glassy InGaZnO₄, O atom (bonded to 3 In and 1 Ga; 3.13 Å from the defect) at interstitial H (charge -1; as H on metal; nearest metals Zn at 1.7 Å, Ga at 1.7 Å, Ga at 3.1 Å, In at 3.4 Å and In at 3.4 Å)
functional: r²SCAN
remark: such values missed their lab check; a learned potential made the glass; usually not the lowest form at this charge; includes a lasting rearrangement of the glass; the sign means little, as η is near 1
quadrupole coupling C_Q of ¹⁷O: 3.75 MHz
field-gradient asymmetry η: 1